Calculated properties

Ga5InP2Sb4 (space group #156), (0001) biaxial strain, ε = +1.5% / PET-MAD-S 1.6+D3(BJ) (machine-learned potential) / energy relative to the unstrained cell: 4.341 meV/atom / mean in-plane stress, positive in tension: 1.714 GPa
Ag3Ta (space group #187) / PET-OMat-S (machine-learned potential) / elastic constant C44: 25.20 GPa / Poisson's ratio (Hill average): 0.388 / longitudinal speed of sound in a polycrystal: 3.501 km/s / transverse speed of sound in a polycrystal: 1.498 km/s / elastic Debye temperature: 192.8 K
Al8Hg (space group #139) / rSCAN / calculated band gap: 0.0 eV
AsMgNi5 (space group #123) / SevenNet-0 (machine-learned potential) / formation energy: -0.2 eV per atom
CsYCdCl6 (space group P312) / MS1 / formation energy: -2.0 eV per atom
HfSe4Sr2 (space group #11) / DFT-PBEsol / hole mass (harmonic mean over directions): 1.123 m_e
CGe2Si2 (space group #44), (100) biaxial strain, ε = -3.6% / PET-OMat-S (machine-learned potential) / energy relative to the unstrained cell: 28.62 meV/atom / mean in-plane stress, positive in tension: -7.442 GPa
BPt4U (space group #191) / PBEsol+SOC / density of states within about 0.4 eV of the Fermi level: 1.215 states/eV per atom / largest spin moment on one atom: 1.758 μB / largest orbital moment on one atom, in size: 3.038 μB
C2H6Cl5TaS (space group #36) / SevenNet-0+D3(BJ) (machine-learned potential) / lowest optical phonon at the zone centre (negative if imaginary): -34.71 cm⁻¹
CaZnBiSb (space group I4/mmm) / DFT-PBEsol / bulk modulus: 43 GPa
cerium fluorosulfide (space group #129), (001) biaxial strain, ε = +0.75% / DFT-r2SCAN (remark: doubtful: the average over energy may be far from the value at the Fermi level itself, and can even change the other way) / density of states within about 0.2 eV of the Fermi level: 1.590 states/eV per atom
Sc5Ge3 (space group P63/mcm), +3% biaxial strain in the (0001) plane / MS0 (remark: doubtful: the average over energy may be far from the value at the Fermi level itself, and can even change the other way) / density of states within about 0.4 eV of the Fermi level: 0.623 states/eV per atom
Hg2Mg2SSe3 (space group #160), under uniaxial strain of -0.75% in the [1-100] direction / DFT-HSE06 / mean transverse strain: 0.266 %
Ru5Ta4 (space group #139) / PET-OMat-S (machine-learned potential) (remark: without LO-TO splitting) / highest zone-center phonon: 238 cm⁻¹
Au2HgSiSeTe3 (space group P1) / PET-OMAD-S (machine-learned potential) / shear modulus (Hill average): 7.15 GPa / Young's modulus (Hill average): 19.37 GPa / Poisson's ratio (Hill average): 0.355 / longitudinal speed of sound in a polycrystal: 2.024 km/s / transverse speed of sound in a polycrystal: 0.959 km/s / elastic Debye temperature: 104.6 K
C6H8B2Te4 (space group #2), at 1 GPa / HSE06+D3 / lattice constant a: 4.375 Å / lattice constant b: 6.771 Å / lattice constant c: 10.96 Å / density: 3.275 g/cm³ / mean distance to the nearest neighbour: 1.394 Å / shortest distance from Te to its first shell of neighbours: 1.660 Å
RuTa2 (space group #12), under uniaxial strain of +1.2% in the [100] direction / DFT-r2SCAN / longest distance from Ru to its first shell of neighbours: 3.316 Å / mean transverse strain: -0.380 %
Re2S5Te3W2 (space group #156) / SCAN+rVV10 / formation energy: -0.4 eV per atom
C4H8N10S8 (space group #2) / HSE06+D3(BJ) / electron effective mass: 1.93 electron masses
Au6BiNi (space group #123), lattice fixed to that of Pd6NiBi / PBEsol+SOC / density of states within about 0.2 eV of the Fermi level: 0.376 states/eV per atom
FeAl (space group Pm-3m), +2% uniaxial strain along [110] / DFT-HSE06 (remark: doubtful: the cells may be in different spin or electronic states, so their differences needn't come from the stated change) / magnetic moment: 1.2 μB per atom
Au6MgPd (space group #139), (001) biaxial strain, ε = -2.4% / DFT-r2SCAN / volume: 17 Å³ per atom
Zr2MoSiC4 (space group P3m1) / DFT-PBEsol / volume: 14 Å³ per atom
ordered YIn0.5Ga0.5 (space group #123) / TM (remark: doubtful) / density of states within about 0.2 eV of the Fermi level: 0.517 states/eV per atom / mean Fermi velocity: 3.889 10⁵ m/s